DFT results

| Formula | Space group | Case | Theory | Formation energy [eV per atom] | experiment |
|---|---|---|---|---|---|
| CsLi2TlCl4 | P-4m2 | - | r2SCAN+rVV10 | -1.91 | - |
| cubic Li<sub>2</sub>PtP | F-43m, cubic | - | DFT (PBEsol) | -0.69 | - |
| orthorhombic Ba<sub>2</sub>BiInS<sub>5</sub> | Cmc2<sub>1</sub>, orthorhombic | - | r2SCAN+rVV10 | -1.52 | - |
| NaBiF6 (sodium hexafluorobismuthate) | Fm-3m, No. 225 | - | r2SCAN meta-GGA | -2.33 | - |
| Ca2Pd3Cd | R-3m | - | r2SCAN meta-GGA | -0.67 | - |
| BaAg2CuTe3 | P21/m | - | r2SCAN meta-GGA | -0.62 | - |
| half-Heusler TaIrGe | - | - | r2SCAN+D4 | -0.69 | - |
| Li2WO4-IV | C2/c | - | r2SCAN meta-GGA | -2.40 | Li2WO4 (R-3): formation enthalpy = -1603 kJ/mol |
| NaCu2TaSe4 | P-42m | - | r2SCAN+rVV10 | -0.72 | - |
| orthorhombic Cd(NO<sub>3</sub>)Br | Pna2<sub>1</sub>, orthorhombic | - | r2SCAN+rVV10 | -0.70 | - |
| rhombohedral SrGaSbO | R3m, rhombohedral | - | r2SCAN meta-GGA | -1.66 | - |
| Pb2GaNbO6 | C2 | no spin | r2SCAN meta-GGA | -2.05 | - |